DFT results

Formula, Symmetry, Theory, Remark, Enthalpy of formation [eV atom⁻¹]
Ti2VSSe5, "P3m1, no. 156", TM, doubtful: it includes the strain energy of another functional's geometry, -1.1
TiRuNi3In3, Amm2, HSE06, doubtful: it includes the strain energy of another functional's geometry, -0.3
Cs2NiBi2, "Cmcm, no. 63", PBEsol, -, -0.2
Rb3ClBr2, "P-3m1, no. 164", LDA, -, -2.2
Zn3CuO4, "P-43m, no. 215", PBEsol, -, -1.2
Cs2PtTeO6, P-3m1, HSE06, -, -1.2
Mg3PbZn2S6, "P1, no. 1", PET-OMAD-S (machine-learned potential), -, -1.0
Ti7AlN2, "Fm-3m, no. 225", revTPSS, doubtful: it includes the strain energy of another functional's geometry, -0.9